Calculated properties

aqueous conversion of [Cu(NH3)3(H2O)2]²⁺ (square pyramidal, doublet) to [Cu(NH3)3(H2O)3]²⁺ (octahedral, doublet), water gained or lost referenced to the liquid | r2SCAN-D4/SMD//B3LYP-D4 with no outer waters (remark: not checked against measurements) | standard Gibbs energy change at 25 °C 2.7 kJ mol⁻¹
aqueous conversion of [Cu(H2PO4)(H2O)5]⁺ (octahedral, doublet, ligand bound by 1 phosphoryl O, protonated at phosphoryl O ×2) to [Cu(H2PO4)(H2O)4]⁺ (square pyramidal, doublet, ligand bound by 1 phosphoryl O, protonated at phosphoryl O ×2), balanced by liquid water; ligand, in any protonation state: phosphate | r2SCAN-D4/SMD//B3LYP-D4 with no outer waters (remark: not checked against measurements) | standard Gibbs energy change at 25 °C -1.6 kJ mol⁻¹
the aqueous conversion of [YF(OH)(H2O)6]⁺ (dodecahedral, singlet) to [YF(OH)(H2O)5]⁺ (capped octahedral, singlet), balanced by liquid water | PBE0-D3(BJ)/SMD//B3LYP-D4 with no outer waters (remark: not checked against measurements) | standard Gibbs energy change at 25 °C -5.6 kJ mol⁻¹
aqueous conversion of [MoO2(C4H4O5)(H2O)2] (distorted octahedral, singlet, ligand bound by 1 alcohol O and 1 carboxyl O, protonated at carboxyl O) to [MoO2(C4H5O5)(OH)(H2O)] (octahedral, singlet, ligand bound by 1 alcohol OH and 1 carboxyl O, protonated at carboxyl O and coordinated alcohol O), balanced by liquid water; ligand, in any protonation state: L-malate | ωB97M-V/SMD//B3LYP-D4 with no outer waters (remark: not checked against measurements) | standard Gibbs energy change at 25 °C -5.3 kJ mol⁻¹